Computed values

amorphous InGaZnO$_{4}$ quenched at 270 K/ps, Ga atom (bonded to 4 O; 3.63 Å from the defect) at an O vacancy holding two H (charge 0; as two H on metals; the missing O was bonded to 3 Zn; nearest metals Zn at 1.6 Å, Zn at 2.1 Å, Zn at 2.3 Å, Zn at 3.1 Å and In at 3.7 Å) by HSE06 on r2SCAN geometries (remark: such values missed their lab check; a learned potential made the glass; the sign means little, as η is near 1) → quadrupole coupling C_Q of ⁷¹Ga 13.6 MHz